Computed values

An Al substitutional on Si (Al$_\text{Si}$) in MoSiC$_2$ (P6$_3$mc) (1 in 8) was studied in PBEsol, where its density of electronic states g(E) within roughly 0.4 eV on either side of the Fermi level equals 0.444 states/eV per atom. LiNaAg2O2 (C2/c) was studied in PBE, where its crystal density equals 5.197 g/cm^3, its average nearest-neighbor distance equals 2.110 Å, its lattice constant a equals 11.24 Å, its lattice constant b equals 6.015 Å, its c lattice constant equals 5.833 Å and its angle β between the conventional lattice vectors a and c equals 115.9 deg. The (110) surface of zinc-blende HgSe (F-43m) (6.6 Å film) was studied in PBE, where its surface energy σ equals 0.2 J/m2. Within PBE+U, the (001) surface of MnWO4 (P2/c) (7.5 Å film) is found to have a largest local magnetic moment (spin contribution) of 4.502 μB.